{"compound": "amorphous mixed oxide of indium, gallium and zinc in the atomic proportions 1:4:1", "system": "O atom (bonded to 3 Ga; 3.93 Å from the defect) at interstitial H (charge -1; as a hydroxyl; nearest metals Ga at 2.5 Å, Zn at 2.5 Å, Ga at 2.5 Å, Ga at 2.5 Å and Ga at 2.7 Å)", "method": "HSE06 on r2SCAN geometries", "remark": "such values missed their lab check; a learned potential made the glass; metals trap two of the electrons, and in HSE06 such forms are almost never as stable as charge +1; includes a lasting rearrangement of the glass", "quadrupole coupling C_Q of ¹⁷O [MHz]": 5.42}
{"compound": "amorphous In-Ga oxide (In:Ga = 1:2)", "system": "O atom (bonded to 1 In and 2 Ga at 1.82 to 2.52 Å), defect-free, quenched sample 7", "method": "DFT-r2SCAN", "remark": "such values missed their lab check; a learned potential made the glass", "quadrupole coupling C_Q of ¹⁷O [MHz]": -4.59, "field-gradient asymmetry η": 0.82}